First-principles data

Calculations on Fe3PO4F3 [R3] with PBE+U yield a magnetic moment of 0.0 μB per atom.
Calculations on YGaSi [P-62m] with SevenNet-l3i5 (machine-learned potential) yield a lowest zone-center optical phonon frequency (negative if imaginary) of -49.76 cm-1.
With DFT (PBEsol), we obtain for chalcopyrite silver indium selenide (+2% biaxial strain in the (001) plane) a (001) out-of-plane strain of -3.048 %.
Calculations on Al3As2Bi [P3m1] (on the lattice of Al3As2Sb) with DFT (PBE) (remark: without LO-TO splitting) yield a highest phonon wavenumber at q = 0 (without LO–TO splitting) of 359 cm-1.